Simulation summary

- loss of one N atom from adsorbed N₂O to the Ir(111) surface, leaving NO* and N*, at a CO precoverage of 7.8 per nm², surface cell area 1.03 nm²: optB88-vdW//rev-vdW-DF2 (remark: the same calculation in rev-vdW-DF2 missed its lab check on clean surfaces' barriers; the barrier may be too high, as the path starts above the reactants' lowest state; the layer rearranges into a higher form than its reference, and a lower one may exist) E_a,rev (from separately adsorbed products) 1.44 eV, transition-state energy referenced to the vapor-phase reactant 0.40 eV, ΔE_TS relative to the clean surface (gas-phase reference for both) 0.62 eV
- SiH₃Cl* dissociation into SiH₂Cl* and H* on the Si-terminated (112) surface of tetragonal WSi₂ with 18.5 preadsorbed W atoms per nm², surface cell area 1.24 nm²: r²SCAN+rVV10//rev-vdW-DF2 (remark: the same calculation in rev-vdW-DF2 missed its lab check on clean surfaces' barriers; an adsorbed state may be short-lived; the surface itself rearranges; the layer rearranges into a higher form than its reference, and a lower one may exist; the layer is metastable; only an estimate, as no saddle converged; a reactant or product has no intact minimum) E_a,rev (from separately adsorbed products) 1.61 eV
- SiH₃CH₃* → SiH₂CH₃* + H* step on Co/Si-terminated CoSi(100) carrying 3.2 preadsorbed N,N'-dimethylacetamidinate (Me-amd) ligands per nm², 1.56 nm² cell, Me-amd: N,N'-dimethylacetamidinate: optB88-vdW//rev-vdW-DF2 (remark: the same calculation in rev-vdW-DF2 missed its lab check on clean surfaces' barriers; the layer rearranges into a lower form than its reference; the layer has a lower arrangement that the search missed) E_a,rev (from separately adsorbed products) 0.92 eV
- conversion of adsorbed HCOOH to adsorbed CHOH plus adsorbed oxygen on Ru(0001) covered beforehand by 2.9 TMM per nm², 1.02 nm² cell, tmm: trimethylenemethane: rev-vdW-DF2 (remark: this method missed its lab check on clean surfaces' barriers; an adsorbed state may be short-lived; the barrier may be too high, as the path starts above the reactants' lowest state) E_a,rev (from separately adsorbed products) 1.26 eV
- the reaction Si2H6* → SiH3SiH2* + H* on Ni-terminated δ-Ni2Si(100) (axes b < a < c) precovered with 5.7 Cl per nm², 1.05 nm² cell: RPBE//rev-vdW-DF2 (remark: the layer rearranges into a higher form than its reference, and a lower one may exist; an adsorbate has partly split; the barrier may be too high, as the path starts above the reactants' lowest state; the saddle has no imaginary mode on a rigid slab) E_a,rev (from separately adsorbed products) 0.78 eV
- HCOOH* dissociation into HCO* and OH* on Mo(321) with 3.0 preadsorbed (CH₃)₃CN per nm², surface cell area 1.67 nm²: RPBE//rev-vdW-DF2 (remark: the layer has a lower arrangement that the search missed; counts from the reactant's rearranged layer; the top may be too high, as its layer is in a higher form than the reactant's; the search may have missed a lower arrangement of the layer) E_a,rev (from separately adsorbed products) 2.44 eV
- SiH₃CH₃* → SiH₂CH₃* + H* on C-precovered, Si-terminated Mo₃Si(110) (11.1 C/nm²), surface cell area 1.35 nm²: rev-vdW-DF2 (remark: this method missed its lab check on clean surfaces' barriers; the surface itself rearranges; the layer rearranges into a lower form than its reference; the layer has a lower arrangement that the search missed; counts from the reactant's rearranged layer; may include a further rebuilding of the surface) E_a,rev (from separately adsorbed products) 1.16 eV
- reaction Rh(Cp)* → Rh(cyclo[CCHCHCHCH])* + H* on Al/Rh-terminated RhAl(110) precovered with 2.0 Al(CH3) per nm², surface cell area 1.01 nm²: optB88-vdW//rev-vdW-DF2 (remark: the same calculation in rev-vdW-DF2 missed its lab check on clean surfaces' barriers; an adsorbed state may be short-lived) E_a,rev (from separately adsorbed products) 0.58 eV
- SiH₃CH₃* → CH₃* + SiH₃* on I-precovered, Si-terminated NbSi₂(101̄2) (5.2 I/nm²), surface cell area 1.53 nm²: r²SCAN+rVV10//rev-vdW-DF2 (remark: the same calculation in rev-vdW-DF2 missed its lab check on clean surfaces' barriers; the layer rearranges into a higher form than its reference, and a lower one may exist; an adsorbed state may be short-lived; the surface itself rearranges; a lower path, on which other bonds change too, may exist) E_a,rev (from separately adsorbed products) 2.58 eV
- surface reaction SiH₂Cl₂(ads) → SiH₂Cl(ads) + Cl(ads) on Ni/Si-terminated NiSi(111) initially covered with CH₂CHCH₂ at 1.7 per nm², surface cell area 1.16 nm²: RPBE//rev-vdW-DF2 (remark: the saddle is mainly another motion than the bond's breaking) E_a,rev (from separately adsorbed products) 1.62 eV
- NH₃(ads) → NH₂(ads) + H(ads) on Rh(111) at a F precoverage of 11.9 nm⁻², surface cell area 1.01 nm²: rev-vdW-DF2 (remark: this method missed its lab check on clean surfaces' barriers; the layer rearranges into a higher form than its reference, and a lower one may exist) E_a,rev (from separately adsorbed products) 0.45 eV
- SiH₂I₂* → SiH₂I* + I* on Cl-precovered, Si-terminated CoSi₂(111) (9.0 Cl/nm²), surface cell area 1.12 nm²: rev-vdW-DF2 (remark: this method missed its lab check on clean surfaces' barriers; the surface itself rearranges; the layer rearranges into a higher form than its reference, and a lower one may exist; may include a further rebuilding of the surface; only an estimate, as no saddle converged) E_a,rev (from separately adsorbed products) 1.17 eV